H interstitial near the nitrided SiO2/4H-SiC interface on the polar faces, interface 1: nitrided SiO2/4H-SiC(0001), Si face, depth into amorphous SiO2: 1.9 Å, bonded neighbors: 1 N (charge +1), 1 Si (charge -1) | TASK (remark: one site in one model; the same calculation in HSE06 missed its lab check) | (+1/-1) charge transition level above the VBM of 4H-SiC 1.89 eV